Calculated properties

bixbyite Y2O3, complex of substitutional Zr on the Y site and substitutional F on the O site (ZrY–FO), charge +1, spin 1/2, on the Y site with 6 O at a mean 2.28 Å, about C1 symmetry, nucleus: O with 1 Zr at 2.25 Å and 3 Y at 2.29 to 2.34 Å, 2.25 Å from the atom with the most spin
functional: HSE
isotropic part of the ¹⁷O hyperfine tensor: -8.74 MHz
¹⁷O dipolar hyperfine coupling T (A∥ = a_iso + 2T): -1.84 MHz
Voronoi spin population of the atom: 0.016 electrons
s-projected spin magnetization within the atom's PAW sphere: 0.001 electrons
p-projected spin magnetization within the atom's PAW sphere: 0.006 electrons

Nb_6/α-Al2O3(0001) (clean surface), most stable of the structures adsorbed flat
functional: r2SCAN+rVV10
remark: the flat form isn't level
shortest Nb-Nb distance in the cluster: 2.30 Å
shortest distance to a surface O atom: 2.16 Å
total Bader charge of the cluster: 1.54 e
Hirshfeld net spin population N↑ − N↓ of the cluster: 0.1 μB
adhesion energy of the cluster to the support, without cluster relaxation energy (positive = attractive): 10.89 eV

Mo3Si in Pm-3n, #223, substitutional Rh on the Si site (RhSi), rich limits from the elemental reference phases or the onset of spontaneous vacancy formation, neglecting secondary compound phases
functional: optB86b-vdW on r2SCAN geometries
remark: not checked against measurements
solution energy of Rh under Mo-rich conditions, relative to bulk Rh: -0.03 eV
solution energy of Rh under Si-rich conditions, relative to bulk Rh: 1.19 eV

reaction Ni(CH2CHCH2)(Cp)* + H* → Ni(CH2CHCH2)* + CpH* on Al-terminated NiAl(100)
functional: harmonic transition-state theory on rev-vdW-DF2
remark: this method missed its lab check on barriers; only an estimate, as no saddle converged
log10 of the forward rate constant in site⁻¹ s⁻¹ at 200 °C and unit coverages: 3.2
log10 of the forward rate constant in site⁻¹ s⁻¹ at 300 °C and unit coverages: 4.9
log10 of the forward rate constant in site⁻¹ s⁻¹ at 400 °C and unit coverages: 6.2
log10 of the reverse rate constant in s⁻¹ at 300 °C, per site at unit coverages: -2.3